* ordered Ga0.75Al0.25P (space group P-43m), substitutional sodium impurity at the aluminum site (Na_Al), alloy with an ordered atomic arrangement: r²SCAN (remark: the spin is unsure; this charge state isn't settled) on-site magnetic moment of Na in the +1 charge state, integrated over the PAW sphere 0.03 μB, on-site magnetic moment of Na in the 0 charge state, integrated over the PAW sphere 0.02 μB